Calculated properties

ScMn6Al6 (Imm2)
functional: r2SCAN
states at the Fermi level: 0.46 per eV per atom